Task: estimate the HSE06-D3(BJ)//r²SCAN+rVV10 with a ωB97M-V cluster correction result for the reaction BH3(g) → BH2* + H* (dissociative adsorption) at the two atoms of one dimer (bare Si and bare Si) on Cl-terminated Si(001)-(2×1) except at the reaction site (cell cross-section 2.36 nm² parallel to the surface) (remark: r2SCAN+rVV10 missed its lab check on barriers; a higher saddle may lie on the way; the saddle covers only a later part of the step).
Answer: activation barrier (from the start of the path) -0.01 eV, transition-state energy (relative to the separated reactants) -2.13 eV and reverse barrier 0.10 eV